r2SCAN + SOC predicts that trigonal BaThV<sub>2</sub>O<sub>8</sub> [P-3m1] has a valence-band spin-splitting energy of 0.00 meV, a valence-band spin-splitting coefficient α of 0.00 eV Å, a magnitude of the conduction-band spin splitting of 0.00 meV and a coefficient α of the linear-in-k spin splitting in the conduction band of 0.00 eV Å.
r2SCAN + SOC gives orthorhombic CaAg<sub>2</sub>GeS<sub>4</sub> [I222] a valence-band spin-splitting energy of 0.00 meV, a valence-band spin-splitting coefficient α of 0.05 eV Å and a magnitude of the conduction-band spin splitting of 0.00 meV.
r2SCAN + SOC predicts that orthorhombic Cs<sub>2</sub>RbTlBi<sub>2</sub> [Ibam] has a valence-band spin-splitting energy of 0.00 meV, a valence-band spin-splitting coefficient α of 0.00 eV Å, a magnitude of the conduction-band spin splitting of 0.00 meV and a coefficient α of the linear-in-k spin splitting in the conduction band of 0.00 eV Å.
r2SCAN + SOC predicts that hexagonal Y<sub>3</sub>CuGeS<sub>7</sub> [P6<sub>3</sub>] has a valence-band spin-splitting energy of 29 meV and a magnitude of the conduction-band spin splitting of 1 meV.
r2SCAN + SOC predicts that monoclinic C<sub>5</sub>H<sub>5</sub>BrCuN<sub>3</sub>O<sub>2</sub> [P2<sub>1</sub>/c] has a valence-band spin-splitting energy of 0.00 meV, a valence-band spin-splitting coefficient α of 0.00 eV Å, a magnitude of the conduction-band spin splitting of 0.00 meV and a coefficient α of the linear-in-k spin splitting in the conduction band of 0.00 eV Å.
r2SCAN + SOC predicts that monoclinic Rb<sub>2</sub>Tl<sub>2</sub>CdF<sub>6</sub> [C2/m] has a valence-band spin-splitting energy of 0.00 meV, a valence-band spin-splitting coefficient α of 0.00 eV Å, a magnitude of the conduction-band spin splitting of 0.00 meV and a coefficient α of the linear-in-k spin splitting in the conduction band of 0.00 eV Å.
r2SCAN + SOC gives hexagonal KLuTe<sub>2</sub> [P6<sub>3</sub>/mmc] a valence-band spin-splitting energy of 0.00 meV, a valence-band spin-splitting coefficient α of 0.00 eV Å, a magnitude of the conduction-band spin splitting of 0.00 meV and a coefficient α of the linear-in-k spin splitting in the conduction band of 0.00 eV Å.
r2SCAN + SOC gives rhombohedral Li<sub>4</sub>Y<sub>3</sub>BiSe<sub>8</sub> [R-3m] a valence-band spin-splitting energy of 0.00 meV, a valence-band spin-splitting coefficient α of 0.00 eV Å, a magnitude of the conduction-band spin splitting of 0.00 meV and a coefficient α of the linear-in-k spin splitting in the conduction band of 0.00 eV Å.
r2SCAN + SOC gives rhombohedral SrSnO<sub>3</sub> [R-3] a valence-band spin-splitting energy of 0.00 meV, a valence-band spin-splitting coefficient α of 0.00 eV Å, a magnitude of the conduction-band spin splitting of 0.00 meV and a coefficient α of the linear-in-k spin splitting in the conduction band of 0.00 eV Å.
r2SCAN + SOC gives orthorhombic RbB<sub>3</sub>O<sub>5</sub> [P2<sub>1</sub>2<sub>1</sub>2<sub>1</sub>] a valence-band spin-splitting energy of 2 meV and a magnitude of the conduction-band spin splitting of 0.00 meV.
r2SCAN + SOC predicts that (H3O)UVO6 [P21/c] has a valence-band spin-splitting energy of 0.00 meV, a valence-band spin-splitting coefficient α of 0.00 eV Å, a magnitude of the conduction-band spin splitting of 0.00 meV and a coefficient α of the linear-in-k spin splitting in the conduction band of 0.00 eV Å.
r2SCAN + SOC predicts that orthorhombic LaPS [Pnma] has a valence-band spin-splitting energy of 0.00 meV, a valence-band spin-splitting coefficient α of 0.00 eV Å, a magnitude of the conduction-band spin splitting of 0.00 meV and a coefficient α of the linear-in-k spin splitting in the conduction band of 0.00 eV Å.